First-principles data

V2HfTa2C5 (R3m), Si substituting for C (next to 3 Hf and 3 Ta), 1 in 20 / HISS / density of states within about 0.4 eV of the Fermi level 0.203 states/eV per atom
VNi2Zn (P4/mmm), Cd substituting for Zn, 1 in 8 / AM05 / density of states within about 0.4 eV of the Fermi level 0.740 states/eV per atom
Ta5Si3 (Fmmm), Al substituting for Si (10-fold site), 1 in 12 / r²SCAN / density of states within about 0.4 eV of the Fermi level 0.309 states/eV per atom
MgRh2Zn3Si2 (P3m1) / GGA-PBEsol / density of states within about 0.4 eV of the Fermi level 0.204 states/eV per atom
CoSi<sub>4</sub> (P3<sub>1</sub>21), substitutional nickel on the cobalt site, 1 in 6 / N12 / density of states within about 0.4 eV of the Fermi level 0.271 states/eV per atom
LaRh2P2 (P3221), neutral Rh interstitial, 30-atom cell / GGA-PBEsol / density of states within about 0.4 eV of the Fermi level 0.482 states/eV per atom
SnSi3CGe3 (Pmm2), Al substituting for Si (next to 2 C), 8.33% Al / HSE / density of states within about 0.4 eV of the Fermi level 0.084 states/eV per atom
Zr<sub>2</sub>Al<sub>4</sub>C<sub>5</sub> (C2/m) / r²SCAN+rVV10 / density of states within about 0.4 eV of the Fermi level 0.154 states/eV per atom
FeIn<sub>15</sub>Pt<sub>8</sub> (F-43m) / r²SCAN / density of states within about 0.4 eV of the Fermi level 0.436 states/eV per atom / spin polarisation near the Fermi level -14.31 % / largest spin moment on one atom 3.440 μB
ε-FeSi-type NiSi, substitutional bismuth on the nickel site, 1 in 16 / LDA (remark: doubtful: the average over energy may be far from the value at the Fermi level itself, and can even change the other way) / density of states within about 0.4 eV of the Fermi level 0.396 states/eV per atom
Ga<sub>5</sub>InMg<sub>6</sub> (C2/m), neutral gallium self-interstitial, 24-atom cell / GGA-PBEsol / density of states within about 0.4 eV of the Fermi level 0.360 states/eV per atom
Pd<sub>2</sub>CaGeSi (P4/nmm), neutral antisite palladium on the calcium sublattice, 30-atom cell / optB88-vdW / density of states within about 0.4 eV of the Fermi level 0.455 states/eV per atom